Calculated properties

The reaction O-Hf(OEt)3* → O-Hf(OH)(OEt)2* + CH2=CH2 (alkene elimination; following O-H* + Hf(OEt)4 → O-Hf(OEt)3* + EtOH; the grafted Hf is bonded to one O and one OH of the surface) on low-cristobalite SiO<sub>2</sub>(101) with 4.9 single silanol groups per square nanometre (1.63 nm² cell) was studied in HSE06-D3(BJ)//r2SCAN+rVV10 (remark: not checked against measurements), where its net reaction energy to the desorbed, separated products equals 0.99 eV, its reaction energy to the separated products at the best site found equals 0.91 eV, its E<sub>rxn</sub>, adsorbed final state, no desorption equals 0.62 eV and its E<sub>des</sub> of the gaseous product equals 0.37 eV.
MoO(OH)Br<sub>2</sub>(ads) → MoO<sub>2</sub>Br<sub>2</sub>(ads) + H(ads) on the Mo(111) surface was studied in harmonic transition-state theory on rev-vdW-DF2 (remark: this method missed its lab check on barriers; only an estimate, as no saddle converged), where its log10 of the rate constant of the forward reaction in s⁻¹ at 200 °C equals 8.5, its log10 of the rate constant of the forward reaction in s⁻¹ at 300 °C equals 9.2, its log10 of the rate constant of the forward reaction in s⁻¹ at 400 °C equals 9.8 and its log10 of the backward rate constant in site⁻¹ s⁻¹ at 300 °C and unit coverages equals 0.4.
Within r2SCAN+rVV10, charge-compensated Gd/Ce co-doped polar orthorhombic HfO<sub>2</sub> (Pca2_1) with Gd on 6.25% and Ce on 3.12% of cation sites and vacancies on 1.56% of O sites (stress-free, one quasi-random Hf29Gd2CeO63 cell) (remark: not checked against measurements) is found to have a B<sub>VRH</sub> of 217 GPa and a G<sub>H</sub> of 107 GPa.
dissociation of adsorbed H<sub>2</sub> into 2 adsorbed H atoms on Rh(111) was studied in harmonic transition-state theory on optB88-vdW//rev-vdW-DF2 (remark: the same calculation in rev-vdW-DF2 missed its lab check on barriers; it probably has a faster way to split), where its log10 of the backward rate constant in site⁻¹ s⁻¹ at 300 °C and unit coverages equals 9.3 and its log10 of the reactive uptake coefficient per gas-surface collision at T = 300 °C equals 0.0.
dissociation of adsorbed H<sub>2</sub> into 2 adsorbed H atoms on Ru(10-11) was studied in rev-vdW-DF2 (remark: not checked against measurements), where its reaction energy for separately adsorbed reactants and products equals -0.81 eV.
Within PBEsol on r2SCAN geometries, a substitutional Ni impurity at the Zr site in ZrN [Fm-3m] (remark: not checked against measurements) is found to have a Ni impurity formation energy, referenced to bulk Ni and bulk Zr of 4.12 eV.
A H interstitial paired with the Si vacancy in 3C-SiC (3C polytype, charge -1, spin 1, about C3v symmetry, nucleus: C with 4 Si at 1.87 to 1.91 Å, 2.97 Å from the atom with the most spin, mean of 3 alike) was studied in PBEsol on HSE06 geometries, where its carbon-13 contact hyperfine coupling equals 5.08 MHz, its dipolar part of the ¹³C hyperfine interaction, (A∥ − A<sub>iso</sub>)/2 equals 1.54 MHz and its ∫(ρ↑ − ρ↓) dV over the atom's Voronoi cell equals 0.028 electrons.
Within DFT (r2SCAN), C on O's site in a stack of amorphous Al2O3 between TaN(001) electrodes with 4.8 more O per nm² (2.1 Å from the electrode's outer plane at interface 1, at a site bonded to 2 Al + 1 Ta, 8.0×10¹³ per cm²) (remark: one site in one model; not checked against measurements) is found to have a ΔE<sub>f</sub> at the electrode Fermi energy (reference states: graphite, O<sub>2</sub> molecule) of 6.78 eV.